DFT results

V2Rh6Ir [C2/m] | r2SCAN | N(E_F) with SOC: 0.98 per eV per atom | cohesive energy per atom with spin-orbit coupling (SOC): 5.56 eV atom⁻¹
Ge2P2Se6 [Pc] | r2SCAN+rVV10 | density-of-states mass m_d* for holes: 2.3 m_e | N_V (300 K): 8.6e+19 cm^-3 | E(VB) − E(VB−1): 0.00 eV
FrIrO3 [P63/mmc] | r2SCAN | partial DOS of Ir 5d states at E_F per eV and Ir atom: 1.13 | partial DOS of O 2p states at E_F per eV and O atom: 0.38
FeCo14Ir [Amm2] | r2SCAN | average Bader charge of Fe: 0.44 e | average Bader charge of Co: 0.03 e | average Bader charge of Ir: -0.90 e